{"compound": "SrCaAuAl", "space_group": "Amm2", "system": "(110) surface, 9.4 Å film", "method": "HSE06", "DOS within ~0.2 eV of E_F [states/eV per atom]": 0.604}
{"compound": "Cu2Hf3Rh", "system": "(110) slab, film thickness ~9 Å, {110}-oriented with respect to the parent cubic axes, Ag in place of the outermost Cu", "method": "vdW-DF3-opt1", "DOS within ~0.2 eV of E_F [states/eV per atom]": 0.989}